elemental silicon-I, Pt–Na defect pair (Pt_{Si}–Na_{i}), spin magnetic moments of 1 and 0 μB in charge states 0 and -1, respectively by DD-r²SCAN + one-dimensional multiphonon theory with HSE06 coupling (remark: the spin is unsure; such values missed their lab check badly, and real capture can be far faster) => direct nonradiative multiphonon electron capture cross section at T = 300 K, initial charge state 0 1e-15 cm²
wurtzite gallium mononitride, vacancy–vacancy defect pair (Va_{Ga}–Va_{N}), spin magnetic moments of 2 and 1 μB in charge states +2 and +1, respectively by HSE06 + one-dimensional multiphonon theory (remark: the carrier changes its orbital on the way; such values missed their lab check badly, and real capture can be far faster) => hole capture cross section by direct multiphonon emission at 300 K for the defect in charge state +1 2.9e-18 cm², hole capture cross section by direct multiphonon emission at 150 K for the defect in charge state +1 3.9e-19 cm², hole capture cross section by direct multiphonon emission at 450 K for the defect in charge state +1 8.7e-18 cm², direct multiphonon rate coefficient for hole capture at T = 300 K into the defect with initial charge q = +1 2.9e-11 cm³/s, local Arrhenius activation energy of the cross-section for capturing a hole at charge +1, near 300 K 0.07 eV
beta-trisilicon tetranitride in #176, vanadium at the Si position, spin magnetic moments of 2 and 3 μB in charge states -1 and -2, respectively by HSE06 + one-dimensional multiphonon theory (remark: other routes probably dominate; such values missed their lab check badly, and real capture can be far faster) => direct nonradiative multiphonon electron capture cross section at T = 300 K, initial charge state -1 7.5e-21 cm², direct nonradiative multiphonon electron capture cross section at T = 150 K, initial charge state -1 1.2e-21 cm², direct nonradiative multiphonon electron capture cross section at T = 450 K, initial charge state -1 1.6e-20 cm², C_n (300 K, direct multiphonon capture, defect charge q = -1 before capture) 1e-13 cm³/s, E_σ for electron capture near 300 K, initial charge state q = -1 0.06 eV
monoclinic HfO2 in P21/c, interstitial Hf, net spin 0 μB at charge +2 and 1 μB at charge +1 by HSE06 + one-dimensional multiphonon theory (remark: a lower electronic state was found; near or past the s-wave limit, so it only shows fast capture; such values missed their lab check badly, and real capture can be far faster) => direct nonradiative multiphonon electron capture cross section at T = 300 K, initial charge state +2 1.7e-14 cm², direct nonradiative multiphonon electron capture cross section at T = 150 K, initial charge state +2 1.6e-14 cm², direct nonradiative multiphonon electron capture cross section at T = 450 K, initial charge state +2 2.1e-14 cm², C_n (300 K, direct multiphonon capture, defect charge q = +2 before capture) 1.6e-07 cm³/s, E_σ for electron capture near 300 K, initial charge state q = +2 0.01 eV
4H-carborundum in #186, Tc at the Si position (Tc_{Si}), quasi-cubic Si site, spin moment 2 μB in charge state +1 and 1 μB in charge state 0 by HISS + one-dimensional multiphonon theory with HSE06 coupling (remark: from an extrapolated curve; other routes probably dominate; depends on where the coupling is taken; such values missed their lab check badly, and real capture can be far faster) => direct nonradiative multiphonon electron capture cross section at T = 300 K, initial charge state +1 1.3e-23 cm²
InGaZnO4 in P2/m, Hg on Ga's site, with its cations ordered, net spin 1 μB at charge 0 and 0 μB at charge -1 by r²SCAN + one-dimensional multiphonon theory with HSE06 coupling (remark: such values missed their lab check badly, and real capture can be far faster) => direct nonradiative multiphonon electron capture cross section at T = 300 K, initial charge state 0 6.6e-16 cm²
zinc-blende SiGe, vanadium interstitial defect, alloy with ordered site occupancy, spin-only moment 2 μ_B at charge state +1, 1 μ_B at charge state 0, higher-energy metastable configuration at charge state +1 by r²SCAN + one-dimensional multiphonon theory with HSE06 coupling (remark: the spin is unsure; from an extrapolated curve; other routes probably dominate; such values missed their lab check badly, and real capture can be far faster) => hole capture cross section by direct multiphonon emission at 300 K for the defect in charge state 0 1.1e-22 cm²
corundum (aluminum(III) oxide), O self-interstitial (O_{i}), spin magnetic moments of 1 and 0 μB in charge states +1 and 0, respectively by r²SCAN + one-dimensional multiphonon theory with HSE06 coupling (remark: from an extrapolated curve; near or past the s-wave limit, so it only shows fast capture; depends on where the coupling is taken; such values missed their lab check badly, and real capture can be far faster) => hole capture cross section by direct multiphonon emission at 300 K for the defect in charge state 0 5.8e-16 cm²
zinc-blende InP in F-43m, Ga on P's site, net spin 1 μB at charge -1 and 0 μB at charge -2 by DD-r²SCAN + one-dimensional multiphonon theory with HSE06 coupling (remark: other routes probably dominate; such values missed their lab check badly, and real capture can be far faster) => direct nonradiative multiphonon electron capture cross section at T = 300 K, initial charge state -1 1.3e-17 cm²
monoclinic zirconium(IV) oxide in #14, F interstitial defect (F_{i}), net magnetization 2 μB (q = +1), 1 μB (q = 0), metastable geometry for q = 0 by DD-r²SCAN + one-dimensional multiphonon theory with HSE06 coupling (remark: the same atoms are lower as another defect; the host also self-traps holes; from an extrapolated curve; near or past the s-wave limit, so it only shows fast capture; such values missed their lab check badly, and real capture can be far faster) => hole capture cross section by direct multiphonon emission at 300 K for the defect in charge state 0 3.5e-14 cm²
diamond-cubic germanium in #227, substitutional S dopant (S_{Ge}), spin magnetic moments of 0 and 1 μB in charge states +2 and +1, respectively by DD-r²SCAN + one-dimensional multiphonon theory with HSE06 coupling (remark: other routes probably dominate; such values missed their lab check badly, and real capture can be far faster) => hole capture cross section by direct multiphonon emission at 300 K for the defect in charge state +1 3.2e-22 cm²
c-diindium trioxide, Fe at the In position (Fe_{In}), In site in a shell of 6 O, mean radius 2.19 Å, charge states +1 and 0 with net moments of 4 μB and 5 μB respectively by DD-r²SCAN + one-dimensional multiphonon theory with HSE06 coupling (remark: other routes probably dominate; such values missed their lab check badly, and real capture can be far faster) => direct nonradiative multiphonon electron capture cross section at T = 300 K, initial charge state +1 6e-24 cm²